Simulation summary

Gallium impurity atoms dissolved in NbAl3 (space group #139) (chemical-potential range limited by precipitation of the pure elements or by vacancies forming spontaneously, without other compounds as competing phases) was studied in RPBE on r2SCAN geometries (remark: the same calculation in r2SCAN missed its lab check), where its equilibrium activation energy of diffusion by Al vacancies, from its most stable site (Nb-rich) equals 2.45 eV and its equilibrium activation energy of diffusion by Al vacancies, from its most stable site (Al-rich) equals 3.01 eV.
Within optB86b-vdW on r2SCAN geometries, silicon impurity atoms dissolved in AuAl2 (space group #225) (chemical-potential range limited by precipitation of the pure elements or by vacancies forming spontaneously, without other compounds as competing phases) (remark: the same calculation in r2SCAN missed its lab check) is found to have an equilibrium activation energy of diffusion by Al vacancies, from its most stable site (Au-rich) of 1.94 eV and an equilibrium activation energy of diffusion by Al vacancies, from its most stable site (Al-rich) of 3.39 eV.